[AM05] YAG (YAG), Y-site Hf, site fraction 1/12: total magnetic moment per cell = 0.992 μ_B, maximum atom-resolved spin moment = 0.440 μ_B